{"formula": "B2 RuSi", "xc": "r²SCAN", "density of electronic states g(E) within roughly 0.2 eV on either side of the Fermi level [states/eV per atom]": 0.110, "VRH shear modulus G [GPa]": 118.2, "Young's modulus (Voigt–Reuss–Hill average) [GPa]": 311.1, "stiffness matrix element C11 [GPa]": 545.3, "stiffness matrix element C12 [GPa]": 151.2, "stiffness matrix element C44 [GPa]": 82.80}
{"formula": "MoGeSi", "sg": "I4mm, No. 107", "xc": "SCAN", "remark": "doubtful", "density of electronic states g(E) within roughly 0.2 eV on either side of the Fermi level [states/eV per atom]": 0.076}
{"formula": "ZrMoN2", "sg": "R-3m", "xc": "r²SCAN", "density of electronic states g(E) within roughly 0.2 eV on either side of the Fermi level [states/eV per atom]": 0.514, "mean carrier speed at the Fermi energy [10⁵ m/s]": 4.826}
{"formula": "FeNiB2", "sg": "Amm2, No. 38", "xc": "PW91", "density of electronic states g(E) within roughly 0.2 eV on either side of the Fermi level [states/eV per atom]": 0.431, "mean carrier speed at the Fermi energy [10⁵ m/s]": 3.177, "spin polarization near the Fermi level [%]": 8.38, "highest spin moment of any atom [μB]": 1.002}
{"formula": "NiAs-type MoN", "xc": "rSCAN", "density of electronic states g(E) within roughly 0.2 eV on either side of the Fermi level [states/eV per atom]": 0.460, "mean carrier speed at the Fermi energy [10⁵ m/s]": 7.063}
{"formula": "MnRhNiSn", "sg": "F-43m, No. 216", "case": "at a pressure of 20 GPa", "xc": "LDA", "density of electronic states g(E) within roughly 0.2 eV on either side of the Fermi level [states/eV per atom]": 0.726, "mean carrier speed at the Fermi energy [10⁵ m/s]": 3.886, "spin polarization near the Fermi level [%]": -31.79, "highest spin moment of any atom [μB]": 3.222}
{"formula": "ZrTi2NiSi4", "sg": "Pmm2", "xc": "LDA (VWN)", "density of electronic states g(E) within roughly 0.2 eV on either side of the Fermi level [states/eV per atom]": 0.663}
{"formula": "Gd2NiAlO6", "sg": "P4/mmm, No. 123", "case": "at a pressure of 4.5 GPa", "xc": "PBE", "density of electronic states g(E) within roughly 0.2 eV on either side of the Fermi level [states/eV per atom]": 0.099, "spin polarization near the Fermi level [%]": 0.69}